Calculated properties

## FrLiHgS2 [I-4m2]
GGA-PBEsol results
remark: doubtful
mean electronic relative permittivity: 5.989
long-wavelength refractive index (mean over directions): 2.447